Ga2F3 (#12), at a pressure of 8 GPa / DFT (PBEsol) / V/N: 12.5 Å³ per atom
Zr3Ta3Ir2 (#25) / DFT (PBEsol) (remark: without LO-TO splitting) / top zone-centre optical mode: 287 cm^-1
Nb4PbC2 (#166) / DFT (PBEsol) / V/N: 15.2 Å³ per atom
cubic potassium niobate, under uniaxial strain of +3% in the [001] direction, other dimensions fixed / r2SCAN meta-GGA (remark: doubtful: two programs disagree under PBEsol) / k (193 nm): 0.575
Y2In4O9 (#8), (001) biaxial strain, ε = -1% / r2SCAN meta-GGA / cell length a: 13.74 angstrom / lattice parameter b: 3.333 angstrom / lattice parameter c: 8.473 angstrom / calculated density: 6.824 g/cm3 / ⟨dNN⟩: 2.147 angstrom / shortest Y nearest-neighbour distance: 2.163 angstrom
Pd3C (#167) / PET-OMat-S (machine-learned potential) / V/N: 13.4 Å³ per atom
Ti4PbSiC2 (#187) / PET-OMAD-S (machine-learned potential) / C44: 91.18 GPa / νH: 0.240 / speed of sound (longitudinal, polycrystalline): 6.221 km s⁻¹ / S-wave velocity of the polycrystalline material: 3.638 km s⁻¹ / Debye temperature derived from elastic moduli: 499.4 K
RbLa2TlSe4 (#187) / DFT (PBEsol) / average electron effective mass: 0.86 m_0
Fe2Sn (#194) / BEEF-vdW / density of states N(E) averaged over approximately EF ± 0.2 eV: 0.936 states/eV per atom / DOS spin polarization near EF: -57.87 % / maximum local spin moment: 2.517 μ_B
LuAuAg (I4mm) / HSE06 hybrid DFT / bulk modulus K: 96 GPa
HfSiC2 (#160), +1.5% uniaxial strain parallel to [0001] / DFT (PBEsol) / calculated minimum vertical band gap: 0.836 eV
Pt3TeS3Se2 (P3m1), -1% biaxial strain in the (0001) plane / rev-vdW-DF2 / V/N: 19.7 Å³ per atom